DFT results

We ran EAM (force field) on CoFe6Ni3 (P4mm) and found that its bulk modulus is 133 GPa. We ran PET-MAD-S 1.6 (machine-learned potential) on ordered CaNbSn0.25Ge0.75 (Amm2) and found that its bulk modulus is 69 GPa. When Ca3Zn4 (Immm) is calculated with PET-MAD-S 1.6 (machine-learned potential), the bulk modulus is 34 GPa. We ran MACE-MPA-0 (machine-learned potential) on ordered Cd0.5Mg0.25Zn0.25O (P1) and found that its bulk modulus is 102 GPa. When Bi2Pd4Sr (I4/mcm) is calculated with HSE06, the bulk modulus is 89 GPa. We ran BEEF-vdW on F6SrZn2 (P-31m) and found that its bulk modulus is 65 GPa. When NbPt3Rh (Cmcm) is calculated with PBEsol, the bulk modulus is 280 GPa. When ordered Mg0.5Cd0.5S (Cm) is calculated with PET-MAD-S 1.6 (machine-learned potential), the bulk modulus is 59 GPa. We ran HSE06 on IrMgSn (P4/nmm) and found that its bulk modulus is 98 GPa. We ran PBEsol on Ga2O4Sr (Fd-3m) and found that its bulk modulus is 146 GPa. We ran PBEsol on Au2Ni3Sn2 (R-3m) and found that its bulk modulus is 150 GPa. When MnFe3PtNi3 (Imm2) is calculated with PBEsol, the bulk modulus is 189 GPa.